According to r2SCAN meta-GGA, a Zn atom (bonded to 4 O; to 5 O without the defect; 2.48 Å from the defect) at an O vacancy (charge 0; the missing O was bonded to 1 In and 3 Zn; nearest metals Zn at 1.7 Å, Zn at 1.9 Å, In at 2.0 Å, Zn at 2.5 Å and Ga at 3.5 Å) in amorphous InGaZnO4 (remark: not checked against measurements; a learned potential made the glass; it may ionize in a larger cell; with the core hole its sign may differ) has a Zn 1s BE shift (initial state only) vs. mean Zn BE of the defect-free film of 0.08 eV and an initial-state Zn 1s core-level binding energy shift relative to the same atom in the defect-free structure of 0.22 eV.